At the Meep, on r2SCAN with the gap of HSE06 level, Al4C2SeS (space group P3m1) shows a wire-grid extinction ratio at 193 nm of 31.3 dB and a wire-grid transmittance at 193 nm of 24 %.
At the Meep, on r2SCAN level, MnPd19 (space group No. 123) shows a wire-grid extinction ratio at 193 nm of 6.7 dB and a wire-grid transmittance at 193 nm of 21 %.
According to Meep, on r2SCAN, PrAuCd (space group No. 189) has a wire-grid extinction ratio at 193 nm of 11.9 dB and a wire-grid transmittance at 193 nm of 24 %.
According to Meep, on r2SCAN+U with the gap of HSE06, chromium vanadate-III has a wire-grid extinction ratio at 193 nm of 35.2 dB and a wire-grid transmittance at 193 nm of 24 %.
According to Meep, on r2SCAN, PtInGe (space group No. 64) has a wire-grid extinction ratio at 193 nm of 17.8 dB and a wire-grid transmittance at 193 nm of 30 %.
According to Meep, on r2SCAN+U with the gap of HSE06, Fe13Ti7O30 (space group P1) has a wire-grid extinction ratio at 193 nm of 35.9 dB and a wire-grid transmittance at 193 nm of 29 %.
At the Meep, on r2SCAN level, Pa3Ru9B2 (space group No. 164) shows a wire-grid extinction ratio at 193 nm of 20.2 dB and a wire-grid transmittance at 193 nm of 36 %.
According to Meep, on r2SCAN+rVV10 with the gap of HSE06, Rb2Bi4Se7 (space group No. 11) has a wire-grid extinction ratio at 193 nm of 3.5 dB and a wire-grid transmittance at 193 nm of 16 %.
According to Meep, on r2SCAN+rVV10, As4Te3 (space group No. 166) has a wire-grid extinction ratio at 193 nm of 9.7 dB and a wire-grid transmittance at 193 nm of 23 %.
At the Meep, on r2SCAN level, Zr4In2N (space group No. 141) shows a wire-grid extinction ratio at 193 nm of 19.8 dB and a wire-grid transmittance at 193 nm of 32 %.
According to Meep, on r2SCAN, tungsten tetraboride (space group No. 194) (gap: HSE06, wavelength: 193, period: 100, width: 30, height: 250) has a wire-grid extinction ratio at 193 nm of 51.3 dB and a wire-grid transmittance at 193 nm of 9 %.
According to Meep, on r2SCAN, Ni3In (space group Pm-3m) has a wire-grid extinction ratio at 193 nm of 16.6 dB and a wire-grid transmittance at 193 nm of 27 %.
According to Meep, on r2SCAN+rVV10, La4CO3 (space group Cmmm) has a wire-grid extinction ratio at 193 nm of 37.1 dB and a wire-grid transmittance at 193 nm of 27 %.
According to Meep, on r2SCAN, ordered In0.75Ga0.25Bi (space group No. 215) has a wire-grid extinction ratio at 193 nm of 6.5 dB and a wire-grid transmittance at 193 nm of 26 %.
At the Meep, on r2SCAN with the gap of HSE06 level, Sr6N3ClF2 (space group No. 164) shows a wire-grid extinction ratio at 193 nm of 17.3 dB and a wire-grid transmittance at 193 nm of 34 %.
At the Meep, on r2SCAN+U with the gap of HSE06 level, nickel sulfate (space group No. 63) shows a wire-grid extinction ratio at 193 nm of 7.6 dB and a wire-grid transmittance at 193 nm of 58 %.